Calculated properties

Sr3Al2(SeO3)6 (R-3c) was studied in r²SCAN, where its average partial charge on strontium by Bader partitioning equals 1.70 e, its average partial charge on aluminum by Bader partitioning equals 2.61 e, its average partial charge on selenium by Bader partitioning equals 2.05 e and its average partial charge on oxygen by Bader partitioning equals -1.26 e.

Ca3CoN3 (P63/m) was studied in r²SCAN, where its average partial charge on calcium by Bader partitioning equals 1.44 e, its average partial charge on cobalt by Bader partitioning equals 0.73 e and its average partial charge on nitrogen by Bader partitioning equals -1.69 e.

YTa3N6 (P21/m) was studied in r²SCAN, where its average partial charge on yttrium by Bader partitioning equals 2.06 e, its average partial charge on tantalum by Bader partitioning equals 2.65 e and its average partial charge on nitrogen by Bader partitioning equals -1.67 e.

CaRhZn (Pnma) was studied in r²SCAN, where its average partial charge on calcium by Bader partitioning equals 1.35 e, its average partial charge on rhodium by Bader partitioning equals -1.22 e and its average partial charge on zinc by Bader partitioning equals -0.12 e.

C14H8Cl2F4Hg2O2 (Cc) was studied in r2SCAN+rVV10, where its average partial charge on mercury by Bader partitioning equals 0.74 e, its average partial charge on hydrogen by Bader partitioning equals 0.07 e, its average partial charge on carbon by Bader partitioning equals 0.29 e, its average partial charge on oxygen by Bader partitioning equals -1.19 e, its average partial charge on chlorine by Bader partitioning equals -0.52 e and its average partial charge on fluorine by Bader partitioning equals -0.68 e.

Within r²SCAN, Ir3S4 (C2/m) is found to have an average partial charge on iridium by Bader partitioning of 0.44 e and an average partial charge on sulfur by Bader partitioning of -0.33 e.

Within r2SCAN+rVV10, MnCrSe4 (P2/m) is found to have an average partial charge on manganese by Bader partitioning of 1.12 e, an average partial charge on chromium by Bader partitioning of 1.21 e and an average partial charge on selenium by Bader partitioning of -0.58 e.

Within r²SCAN, Y5Ni2 (C2/c) is found to have an average partial charge on yttrium by Bader partitioning of 1.07 e and an average partial charge on nickel by Bader partitioning of -2.67 e.

Within r²SCAN, Ac2BiH3 (C2/m) is found to have an average partial charge on actinium by Bader partitioning of 1.86 e, an average partial charge on bismuth by Bader partitioning of -1.62 e and an average partial charge on hydrogen by Bader partitioning of -0.70 e.

TiCoSi (P-62m) was studied in r²SCAN, where its average partial charge on titanium by Bader partitioning equals 1.42 e, its average partial charge on cobalt by Bader partitioning equals -1.09 e and its average partial charge on silicon by Bader partitioning equals -0.32 e.

h-LuMnO3 (P63cm) was studied in r2SCAN+U, where its average partial charge on lutetium by Bader partitioning equals 2.22 e, its average partial charge on manganese by Bader partitioning equals 1.79 e and its average partial charge on oxygen by Bader partitioning equals -1.34 e.

Tl2Zn(H2P2O7)2·2H2O (P-1) was studied in r²SCAN, where its average partial charge on thallium by Bader partitioning equals 0.88 e, its average partial charge on zinc by Bader partitioning equals 1.47 e, its average partial charge on hydrogen by Bader partitioning equals 0.66 e, its average partial charge on phosphorus by Bader partitioning equals 3.87 e and its average partial charge on oxygen by Bader partitioning equals -1.50 e.

Within r²SCAN, TiVS3 (R-3) is found to have an average partial charge on titanium by Bader partitioning of 1.81 e, an average partial charge on vanadium by Bader partitioning of 1.42 e and an average partial charge on sulfur by Bader partitioning of -1.08 e.

Within r²SCAN, Cu4AuSi (Imma) is found to have an average partial charge on copper by Bader partitioning of 0.08 e, an average partial charge on gold by Bader partitioning of -0.49 e and an average partial charge on silicon by Bader partitioning of 0.18 e.

Ra2YUO6 (I4/m) was studied in r2SCAN+U, where its average partial charge on radium by Bader partitioning equals 1.61 e, its average partial charge on yttrium by Bader partitioning equals 2.22 e, its average partial charge on uranium by Bader partitioning equals 2.76 e and its average partial charge on oxygen by Bader partitioning equals -1.37 e.

Within r2SCAN+U, KCoP3O9 (P-6c2) is found to have an average partial charge on potassium by Bader partitioning of 0.90 e, an average partial charge on cobalt by Bader partitioning of 1.55 e, an average partial charge on phosphorus by Bader partitioning of 3.88 e and an average partial charge on oxygen by Bader partitioning of -1.56 e.

PbS (Pm-3m) was studied in r²SCAN, where its average partial charge on lead by Bader partitioning equals 1.05 e and its average partial charge on sulfur by Bader partitioning equals -1.05 e.

Within r²SCAN, AgMn2S4 (P2/m) is found to have an average partial charge on silver by Bader partitioning of 0.55 e, an average partial charge on manganese by Bader partitioning of 1.35 e and an average partial charge on sulfur by Bader partitioning of -0.81 e.

Cs4AgAu3 (Pmm2) was studied in r²SCAN, where its average partial charge on cesium by Bader partitioning equals 0.72 e, its average partial charge on silver by Bader partitioning equals -0.53 e and its average partial charge on gold by Bader partitioning equals -0.78 e.

Within r2SCAN+rVV10, C3H6N4O (P21/c) is found to have an average partial charge on carbon by Bader partitioning of 0.65 e, an average partial charge on hydrogen by Bader partitioning of 0.18 e, an average partial charge on oxygen by Bader partitioning of -1.20 e and an average partial charge on nitrogen by Bader partitioning of -0.46 e.

Hf2CrRh (P4/mmm) was studied in r²SCAN, where its average partial charge on hafnium by Bader partitioning equals 1.21 e, its average partial charge on chromium by Bader partitioning equals -0.79 e and its average partial charge on rhodium by Bader partitioning equals -1.63 e.

Within r2SCAN+U, K2AcPuO6 (P21/c) is found to have an average partial charge on potassium by Bader partitioning of 0.86 e, an average partial charge on actinium by Bader partitioning of 2.31 e, an average partial charge on plutonium by Bader partitioning of 2.77 e and an average partial charge on oxygen by Bader partitioning of -1.13 e.

Hf5In2 (C2/m) was studied in r²SCAN, where its average partial charge on hafnium by Bader partitioning equals 0.43 e and its average partial charge on indium by Bader partitioning equals -0.99 e.

TiPdIn (Cmcm) was studied in r²SCAN, where its average partial charge on titanium by Bader partitioning equals 1.14 e, its average partial charge on palladium by Bader partitioning equals -0.93 e and its average partial charge on indium by Bader partitioning equals -0.21 e.

Within r²SCAN, NiPd2Te2 (Ibam) is found to have an average partial charge on nickel by Bader partitioning of 0.03 e, an average partial charge on palladium by Bader partitioning of -0.12 e and an average partial charge on tellurium by Bader partitioning of 0.10 e.

Sr3Co2O4Cl2 (I4/mmm) was studied in r2SCAN+U, where its average partial charge on strontium by Bader partitioning equals 1.59 e, its average partial charge on cobalt by Bader partitioning equals 1.22 e, its average partial charge on oxygen by Bader partitioning equals -1.39 e and its average partial charge on chlorine by Bader partitioning equals -0.82 e.

Within r²SCAN, ordered Hf0.5Zr0.5CuGa (P-6m2) is found to have an average partial charge on hafnium by Bader partitioning of 1.60 e, an average partial charge on zirconium by Bader partitioning of 1.50 e, an average partial charge on copper by Bader partitioning of -0.85 e and an average partial charge on gallium by Bader partitioning of -0.70 e.

Within r²SCAN, Pt4AuZn5 (P4/mmm) is found to have an average partial charge on platinum by Bader partitioning of -0.69 e, an average partial charge on gold by Bader partitioning of -0.51 e and an average partial charge on zinc by Bader partitioning of 0.65 e.

Within r2SCAN+rVV10, Bi (Im-3m) is found to have an average partial charge on bismuth by Bader partitioning of 0.00 e.

Within r²SCAN, La2GaSi (Amm2) is found to have an average partial charge on lanthanum by Bader partitioning of 1.24 e, an average partial charge on gallium by Bader partitioning of -1.05 e and an average partial charge on silicon by Bader partitioning of -1.44 e.

Within r²SCAN, Mg16Al12S (R3m) is found to have an average partial charge on magnesium by Bader partitioning of 1.40 e, an average partial charge on aluminum by Bader partitioning of -1.73 e and an average partial charge on sulfur by Bader partitioning of -1.57 e.

Within r²SCAN, Mg5PtAu6 (Immm) is found to have an average partial charge on magnesium by Bader partitioning of 1.63 e, an average partial charge on platinum by Bader partitioning of -0.70 e and an average partial charge on gold by Bader partitioning of -1.24 e.